First-principles data

Calculations on a neutral magnesium vacancy in Bi5La3Mg (P63/mcm) (μ_Mg at the Mg-rich limit) with r2SCAN+rVV10 yield a unrelaxed formation energy of 1.72 eV.
Calculations on the (111) surface of L12 Ti3Al (Pm-3m) (ending in Ti3Al over Ti3Al) with r²SCAN yield a surface energy of 2.0 J/m².
With r²SCAN, we obtain for a BaC2O6Zn(01-12) slab (R-3) (O-terminated, with C, O, O and BaZn beneath) a surface energy of 0.5 J/m².
Calculations on a carbon-on-aluminum substitution in aluminum nitride (AlN) with DD-RSH-CAM yield an emission width at 300 K (hole capture at charge 0) of 0.82 eV.
With r2SCAN+U, we obtain for a random mixed crystal of Mo0.5Sn0.5O2 (P42/mnm) a formation energy of -2.0 eV per atom.
Calculations on the (10-1) surface of YScTe3 (P21/m) (ending in Te over Te and Sc, from the bulk band edges) with HSE yield an electron affinity of 4.4 eV.
Calculations on Bi on Ca's site in CaBi6V4O20 (P-1) with r2SCAN with HSE06 band edges (remark: further charges may be stable) yield a zero phonon line (hole capture at charge 0) of 3.02 eV, a relaxation energy (hole capture at charge 0) of 1.01 eV, a mean phonon energy (hole capture at charge 0) of 65 meV, a classical barrier to nonradiative capture (hole capture at charge 0) of 1.01 eV, an emission peak if radiative (hole capture at charge 0) of 2.01 eV and an emission width at 300 K (hole capture at charge 0) of 0.65 eV.
With HSE, we obtain for an α-tungsten(VI) oxide(001) slab (P4/nmm) (terminated by a half-occupied layer of O, with W beneath, from the bulk band edges) an electron affinity of 6.8 eV. Experimentally, WO3 (P21/c) has an electron affinity of 6.4 eV.